We ran RPBE on r2SCAN geometries on Si migration by the vacancy mechanism in Ag [Fm-3m] (on Ag's site, paired with a vacancy of Ag) (remark: not checked against measurements) and found that its migration barrier in all three dimensions is 0.37 eV, its E_saddle,max (solute hops) − E_min (solute–vacancy pair) is 0.37 eV and its solute–vacancy binding enthalpy at 0 K (positive when the pair is bound) is 0.08 eV.
We ran RPBE on diffusion of the interstitial C along the coincidence interface of Al-terminated θ-CuAl2(001) with Ta-terminated WC-type TaN(0001) (commensurate 3:15 interface supercell, rotated 15°, TaN strained 0.1%/-3.7%) (remark: the same calculation in r2SCAN missed its lab check; an idealized interface; some host atoms leave their sites in the lowest form) and found that its energy barrier to migration along [010] is 1.12 eV, its energy barrier to migration along [-100] is 1.12 eV, its excess migration barrier over bulk for the easiest direction is 0.34 eV and its migration barrier in the easiest direction minus the bulk's, plus the segregation energy is -0.08 eV.
We ran PBEsol on r2SCAN geometries on germanium interstitial migration in hexagonal AlV2C [P63/mmc, hexagonal] (remark: not checked against measurements) and found that its migration barrier within the (001) plane is 0.20 eV, its E_m (3D), upper bound is 5.66 eV and its transition-state solution energy of Ge, highest saddle, vs. elemental bulk Ge is 3.56 eV.
We ran PBEsol on diffusion of the pair of substitutional O and a vacancy on N sites along the Σ11 (113)[1-10] symmetric tilt grain boundary in rock-salt TiN (remark: not checked against measurements) and found that its energy barrier to migration along [1-10] is 2.10 eV, its energy barrier to migration along [33-2] is 2.77 eV, its excess migration barrier over bulk for the easiest direction is -1.26 eV and its migration barrier in the easiest direction minus the bulk's, plus the segregation energy is -2.23 eV.
We ran PBEsol on diffusion of the interstitial F in bulk C54 TiSi2 (remark: the same calculation in r2SCAN missed its lab check; some host atoms leave their sites in the lowest form) and found that its activation barrier for migration is 0.29 eV.
When gallium diffusion via vacancies in trigonal Ta2C [P-3m1, trigonal] (replacing tantalum, with a tantalum-site vacancy as its partner) is calculated with RPBE on r2SCAN geometries (remark: not checked against measurements; activation energies built on it missed their lab check), the migration barrier within the (001) plane is 3.52 eV, the E_m (3D), upper bound is 5.26 eV and the E_saddle,max (solute hops) − E_min (solute–vacancy pair) is 3.52 eV.
When cadmium diffusion via vacancies in hexagonal Pd2Si [P-62m, hexagonal] (replacing palladium, with a palladium-site vacancy as its partner) is calculated with r2SCAN (remark: not checked against measurements; activation energies built on it missed their lab check), the migration barrier within the (001) plane is 1.19 eV, the E_m (3D), upper bound is 1.41 eV and the E_saddle,max (solute hops) − E_min (solute–vacancy pair) is 0.11 eV.
When magnesium diffusion via vacancies in hexagonal Ti3SiC2 [P63/mmc, hexagonal] (replacing silicon, with a silicon-site vacancy as its partner) is calculated with PBEsol on r2SCAN geometries (remark: not checked against measurements; activation energies built on it missed their lab check), the migration barrier within the (001) plane is 1.11 eV and the E_saddle,max (solute hops) − E_min (solute–vacancy pair) is 1.11 eV.
We ran r2SCAN on palladium interstitial migration in tetragonal Ta [P42/mnm, tetragonal] (remark: not checked against measurements; activation energies built on it missed their lab check) and found that its migration barrier in all three dimensions is 1.23 eV.
We ran r2SCAN on diffusion of the Sn_Ge-V_Ge complex in rutile GeO2 [P42/mnm, tetragonal] (path: the lowest for long-range travel along one line, charge -4) (remark: not checked against measurements) and found that its migration energy ΔE_m is 2.98 eV.
We ran RPBE on r2SCAN geometries on gallium diffusion via vacancies in cubic TiRu [Pm-3m, cubic] (replacing ruthenium, with a ruthenium-site vacancy as its partner) (remark: not checked against measurements; an upper bound; activation energies built on it missed their lab check) and found that its migration barrier in all three dimensions is 3.87 eV and its E_saddle,max (solute hops) − E_min (solute–vacancy pair) is 3.12 eV.
When iron diffusion via vacancies in cubic AlSc [Pm-3m, cubic] (replacing scandium, with a scandium-site vacancy as its partner) is calculated with PBEsol on r2SCAN geometries (remark: not checked against measurements; activation energies built on it missed their lab check), the migration barrier in all three dimensions is 1.45 eV and the E_saddle,max (solute hops) − E_min (solute–vacancy pair) is 1.45 eV.
When beryllium interstitial migration in hexagonal ZrB2 [P6/mmm, hexagonal] is calculated with r2SCAN (remark: not checked against measurements), the migration barrier within the (001) plane is 1.52 eV, the migration barrier in all three dimensions is 1.76 eV, the true interstitial energy above the ground-state configuration on a host lattice site is 0.11 eV and the migration barrier for purely interstitial diffusion, without occupying a host lattice site is 1.41 eV.
When lanthanum diffusion via vacancies in hexagonal TiB2 [P6/mmm, hexagonal] (replacing titanium, with a titanium-site vacancy as its partner) is calculated with RPBE on r2SCAN geometries (remark: not checked against measurements; activation energies built on it missed their lab check), the migration barrier within the (001) plane is 5.52 eV, the E_m (3D), upper bound is 7.84 eV and the E_saddle,max (solute hops) − E_min (solute–vacancy pair) is 2.38 eV.
When vanadium interstitial migration in hexagonal AlTi2C [P63/mmc, hexagonal] is calculated with PBEsol on r2SCAN geometries (remark: not checked against measurements), the migration barrier within the (001) plane is 0.43 eV, the E_m (3D), upper bound is 4.82 eV and the transition-state solution energy of V, highest saddle, vs. elemental bulk V is 2.72 eV.
We ran HSE06 on r2SCAN geometries on molybdenum diffusion via vacancies in hexagonal TaN [P-62m, hexagonal] (replacing tantalum, with a tantalum-site vacancy as its partner) (remark: not checked against measurements; a hybrid on so coarse a k-mesh is unreliable in a metal; activation energies built on it missed their lab check) and found that its migration barrier within the (001) plane is 4.55 eV.
When sodium diffusion via vacancies in cubic AlRh [Pm-3m, cubic] (replacing aluminum, with an aluminum-site vacancy as its partner) is calculated with RPBE on r2SCAN geometries (remark: not checked against measurements; an upper bound; activation energies built on it missed their lab check), the migration barrier in all three dimensions is 1.88 eV and the E_saddle,max (solute hops) − E_min (solute–vacancy pair) is 1.46 eV.
We ran PBEsol on diffusion of the pair of substitutional Cl and a vacancy on Al sites in bulk θ-CuAl2 (remark: the same calculation in r2SCAN missed its lab check) and found that its activation barrier for migration is 1.16 eV.
When diffusion of the interstitial N along the Σ11 (113)[1-10] symmetric tilt grain boundary in fluorite NiSi2 is calculated with PBEsol (remark: not checked against measurements; some host atoms leave their sites in the lowest form), the energy barrier to migration along [1-10] is 1.58 eV, the energy barrier to migration along [33-2] is 1.58 eV, the excess migration barrier over bulk for the easiest direction is 1.23 eV and the migration barrier in the easiest direction minus the bulk's, plus the segregation energy is -0.47 eV.
We ran PBEsol on r2SCAN geometries on Na migration by the vacancy mechanism in Al [Fm-3m] (on Al's site, paired with a vacancy of Al) (remark: not checked against measurements) and found that its migration barrier in all three dimensions is 0.60 eV, its E_saddle,max (solute hops) − E_min (solute–vacancy pair) is 0.21 eV and its solute–vacancy binding enthalpy at 0 K (positive when the pair is bound) is 0.08 eV.
When migration of the complex of substitutional Ge and a vacancy on Al sites along the Σ3 (111) symmetric tilt grain boundary about [1-10] in CsCl-structured IrAl is calculated with RPBE (remark: not checked against measurements), the energy barrier to migration along [1-10] is 1.17 eV, the energy barrier to migration along [11-2] is 1.17 eV, the excess migration barrier over bulk for the easiest direction is -1.13 eV and the migration barrier in the easiest direction minus the bulk's, plus the segregation energy is -0.68 eV.
We ran r2SCAN on tantalum diffusion via vacancies in hexagonal WC [P-6m2, hexagonal] (replacing tungsten, with a tungsten-site vacancy as its partner) (remark: not checked against measurements; activation energies built on it missed their lab check) and found that its migration barrier within the (001) plane is 3.98 eV, its E_m (3D), upper bound is 4.09 eV and its E_saddle,max (solute hops) − E_min (solute–vacancy pair) is 3.17 eV.
We ran HSE06 on Ca migration by the interstitial mechanism in hexagonal La2O3 [P-3m1] (path: the lowest for long-range travel within one plane, charge +2) (remark: not checked against measurements) and found that its migration energy ΔE_m is 1.49 eV, its volume of migration, defined as +∂E_m/∂p is 18.3 Å3, its ∂E_m/∂ε_biax in the (001) plane, tensile strain positive is 207 meV/%, its minimum strain derivative of the migration barrier over orientations, uniaxial stress along [100] (tensile strain positive) is 1 meV/% and its upper limit over orientations of the slope of hopping barrier versus tensile strain, uniaxial loading along [100] is 64 meV/%.
When diffusion of the interstitial O in bulk tetragonal MoSi2 is calculated with r2SCAN (remark: this method missed its lab check), the activation barrier for migration is 0.86 eV.
We ran PBEsol on r2SCAN geometries on lanthanum diffusion via vacancies in tetragonal Nb4N3 [I4/mmm, tetragonal] (replacing niobium, with a niobium-site vacancy as its partner) (remark: not checked against measurements; activation energies built on it missed their lab check) and found that its migration barrier within the (001) plane is 3.41 eV, its E_m (3D), upper bound is 4.70 eV and its E_saddle,max (solute hops) − E_min (solute–vacancy pair) is 3.20 eV.
We ran RPBE on r2SCAN geometries on iridium interstitial migration in hexagonal MoP [P-6m2, hexagonal] (remark: not checked against measurements) and found that its migration barrier in all three dimensions is 1.85 eV and its transition-state solution energy of Ir, highest saddle, vs. elemental bulk Ir is 7.13 eV.
When vanadium interstitial migration in cubic NbC [Fm-3m, cubic] is calculated with optB86b-vdW on r2SCAN geometries (remark: not checked against measurements), the migration barrier in all three dimensions is 0.98 eV and the transition-state solution energy of V, highest saddle, vs. elemental bulk V is 7.30 eV.
We ran PBEsol on r2SCAN geometries on gallium diffusion via vacancies in hexagonal TaB2 [P6/mmm, hexagonal] (replacing tantalum, with a tantalum-site vacancy as its partner) (remark: not checked against measurements; activation energies built on it missed their lab check) and found that its migration barrier within the (001) plane is 4.77 eV, its E_m (3D), upper bound is 7.49 eV and its E_saddle,max (solute hops) − E_min (solute–vacancy pair) is 4.77 eV.
When rhodium interstitial migration in cubic WN [Pm-3m, cubic] is calculated with RPBE on r2SCAN geometries (remark: not checked against measurements), the migration barrier in all three dimensions is 4.44 eV and the transition-state solution energy of Rh, highest saddle, vs. elemental bulk Rh is 7.06 eV.
We ran r2SCAN on beryllium diffusion via vacancies in hexagonal Ru [P63/mmc, hexagonal] (replacing ruthenium, with a ruthenium-site vacancy as its partner) (remark: not checked against measurements) and found that its migration barrier in all three dimensions is 1.63 eV, its E_saddle,max (solute hops) − E_min (solute–vacancy pair) is 0.67 eV and its solute–vacancy binding enthalpy at 0 K (positive when the pair is bound) is 0.17 eV.
We ran PBEsol on r2SCAN geometries on antimony interstitial migration in tetragonal Ti2CN [I41/amd, tetragonal] (ordered alloy) (remark: not checked against measurements) and found that its migration barrier within the (001) plane is 4.49 eV, its E_m (3D), upper bound is 4.51 eV, its transition-state solution energy of Sb, highest saddle, vs. elemental bulk Sb is 15.96 eV, its true interstitial energy above the ground-state configuration on a host lattice site is 3.41 eV and its migration barrier for purely interstitial diffusion, without occupying a host lattice site is 1.11 eV.
When In migration by the interstitial mechanism in Ni2Si [Pnma] (axes b < a < c) is calculated with PBEsol on r2SCAN geometries (remark: not checked against measurements), the activation energy for migration in the [010] direction is 1.87 eV, the migration barrier in all three dimensions is 2.02 eV and the transition-state solution energy of In, highest saddle, vs. elemental bulk In is 6.91 eV.